Computed values

With r2SCAN+rVV10, we obtain for a Cl atom (bonded to Zr; one of 4 alike) of intact adsorbed ZrCl4 on α-cristobalite SiO2(101) surface with 4.9 F atoms per nm² (0.61 nm⁻² coverage) a length of the Cl–Zr bond of 2.32 Å and a perpendicular height above the outermost heavy atom of the adsorbate-free substrate of 4.2 Å. Calculations on GeIrY (Pnma, no. 62) (at the r2SCAN equilibrium geometry, lattice constants ordered b < a < c) with LAK yield a resistivity–mean free path product for transport along a, constant-λ approximation of 41.8 ×10⁻¹⁶ Ω m², a ρ₀λ product along b (constant mean free path approximation) of 23.8 ×10⁻¹⁶ Ω m², a ρ₀λ product along c (constant mean free path approximation) of 32.0 ×10⁻¹⁶ Ω m² and a product of bulk resistivity and electron mean free path ρ0λ (constant λ, conductivity averaged over directions) of 30.9 ×10⁻¹⁶ Ω m². Calculations on the etch step (*Ge)2(*GeH)GeH + H2(g) → (*Ge)(*GeH)GeH2 + *GeH (H2 breaking the Ge-Ge back bond) on Ge(100)-(2×1), with one H on each dimer atom (1.28 nm² cell) with transition-state theory on rev-vdW-DF2//r2SCAN+rVV10 (remark: r2SCAN+rVV10 missed its lab check on barriers) yield a log₁₀[r(1 Torr, 25 °C)/s⁻¹] for reaction from the gas phase (r per free site) of -31.4, a log₁₀[r(1 Torr, 250 °C)/s⁻¹] for reaction from the gas phase (r per free site) of -15.6 and a log₁₀[r(1 Torr, 600 °C)/s⁻¹] for reaction from the gas phase (r per free site) of -7.1. Calculations on the reaction O-H* + MoCp2H2 → O-MoH(C5H5)2* + H2 (MoCp2H2 = bis(cyclopentadienyl)dihydridomolybdenum) on hydroxylated ZrO2(-111) in the monoclinic phase, with 4.5 bridging OH/nm² (1.33 nm² supercell) with rev-vdW-DF2//r2SCAN+rVV10 (remark: r2SCAN+rVV10 missed its lab check on barriers; includes a rearrangement of the surface) yield an energy barrier with respect to the adsorbed state of 1.88 eV. With rev-vdW-DF2, we obtain for an ordered monolayer of the amine C8H19N (R-NH2 → RNH2*, R = octyl) on bare Co(0001) substrate (remark: this kind of calculation missed its lab check) an optimal packing density among 3.81, 4.76 and 5.44 (lowest energy per molecule) of 3.81 molecules/nm². Calculations on Ta on Hf's site in HfO2 (Pca21) with r2SCAN with HSE06 band edges (remark: a further charge may be stable; this method missed its lab check) yield a q_max (stable charge states) of 1 e and a lowest stable charge state of -5 e. With ωB97X-D3(BJ), we obtain for gaseous BMe2(NH2)⁺ (doublet, cation of: aminodimethylborane) a zero-point vibrational energy of 2.750 eV. With r2SCAN+rVV10, we obtain for an F atom (bonded to C, and to Al of the surface) of intact adsorbed hexafluorobutadiene on clean α-Al2O3(0001) (0.73 nm⁻² coverage) a length of the F–C bond of 1.44 Å, a bond length between adsorbate F and surface Al of 1.92 Å and a perpendicular height above the outermost heavy atom of the adsorbate-free substrate of 2.0 Å.